First-principles data

InUBr6 [C2/m]; r2SCAN+rVV10; mean electron effective mass: 5.20 m_e
Ba3U2P2O5 [I4/mmm]; r2SCAN meta-GGA; mean electron effective mass: 3.00 m_e
SiSe2 [Cmc21]; r2SCAN+rVV10; mean electron effective mass: 0.31 m_e
Li3Ni2Fe2O8 [P-1]; r2SCAN+U; mean electron effective mass: 0.78 m_e
Na6Pb3P4S16 [R3m]; r2SCAN meta-GGA; mean electron effective mass: 1.70 m_e
hafnium selenite [R3]; r2SCAN+rVV10; mean electron effective mass: 1.50 m_e
RbNdSe2 [R-3m]; r2SCAN+rVV10; mean electron effective mass: 0.53 m_e
KPbCr2F9 [Pnma]; r2SCAN+U; mean electron effective mass: 4.40 m_e
NaCuIn2S4 [I-4]; r2SCAN meta-GGA; mean electron effective mass: 0.19 m_e
Ba2Sn(OH)8 [P2_1/c]; r2SCAN meta-GGA; mean electron effective mass: 0.47 m_e
Gd(SH)S [P2_1/m]; r2SCAN meta-GGA; mean electron effective mass: 1.50 m_e
BaSr2As4 [Fdd2]; r2SCAN+rVV10; mean electron effective mass: 0.53 m_e
KGe3TaO9 [P-6c2]; r2SCAN meta-GGA; mean electron effective mass: 0.62 m_e
Fr2BaP2O6 [R-3m]; r2SCAN meta-GGA; mean electron effective mass: 0.49 m_e
RbTiIO6 [P312]; r2SCAN meta-GGA; mean electron effective mass: 0.98 m_e
LiMn2(P2O7)2 [P1]; r2SCAN+U; mean electron effective mass: 2.10 m_e